{"compound": "TiO2", "space_group": "Cm", "method": "DFT (r2SCAN)", "G-modulus [GPa]": 39, "tensile modulus [GPa]": 97, "measured": "TiO2 (phase not stated): Young's modulus = 282 GPa (bulk); TiO2 (tetragonal): shear modulus = 113 GPa (polycrystal, 293 K)"}
{"compound": "RhZnSb", "space_group": "F-43m, no. 216", "method": "r2SCAN+rVV10", "G-modulus [GPa]": 24, "tensile modulus [GPa]": 69}
{"compound": "Co8Ir15Zn9", "space_group": "P3m1, no. 156", "method": "DFT (r2SCAN)", "G-modulus [GPa]": 118, "tensile modulus [GPa]": 304}
{"compound": "Li5Ba6Cu5MgGe4Si2S24", "space_group": "P1, no. 1", "method": "DFT (r2SCAN)", "G-modulus [GPa]": 27, "tensile modulus [GPa]": 68}
{"compound": "CaAu(BF4)F6", "space_group": "R-3, no. 148", "method": "r2SCAN+rVV10", "G-modulus [GPa]": 10, "tensile modulus [GPa]": 24}
{"compound": "Cr2TiO5", "space_group": "C2/c, no. 15", "method": "r2SCAN+U", "G-modulus [GPa]": 112, "tensile modulus [GPa]": 284}
{"compound": "ZrSnGe", "space_group": "Cmcm", "method": "DFT (r2SCAN)", "G-modulus [GPa]": 59, "tensile modulus [GPa]": 149}
{"compound": "Cu2CdO4", "space_group": "I41/a, no. 88", "method": "DFT (r2SCAN)", "G-modulus [GPa]": 56, "tensile modulus [GPa]": 150}
{"compound": "Cu2HfSi2S6", "space_group": "C2, no. 5", "method": "DFT (r2SCAN)", "G-modulus [GPa]": 30, "tensile modulus [GPa]": 80}
{"compound": "Ni9Pt", "space_group": "Cmmm, no. 65", "method": "DFT (r2SCAN)", "G-modulus [GPa]": 101, "tensile modulus [GPa]": 263}
{"compound": "NaGaSi2O6", "space_group": "I41/a, no. 88", "method": "DFT (r2SCAN)", "G-modulus [GPa]": 28, "tensile modulus [GPa]": 72}
{"compound": "Ti4InC3", "space_group": "P63/mmc", "method": "DFT (r2SCAN)", "G-modulus [GPa]": 135, "tensile modulus [GPa]": 323}
{"compound": "TaSe2", "space_group": "Pmma", "method": "r2SCAN+D4", "G-modulus [GPa]": 18, "tensile modulus [GPa]": 44}
{"compound": "Mg6Ni3CdZn2Sb3Te6", "space_group": "P3m1, no. 156", "method": "r2SCAN+rVV10", "G-modulus [GPa]": 30, "tensile modulus [GPa]": 78}
{"compound": "Ni37Os2O40", "space_group": "P-1, no. 2", "method": "r2SCAN+U", "G-modulus [GPa]": 96, "tensile modulus [GPa]": 250}
{"compound": "Al2SnS4", "space_group": "I4, no. 79", "method": "r2SCAN+rVV10", "G-modulus [GPa]": 25, "tensile modulus [GPa]": 59}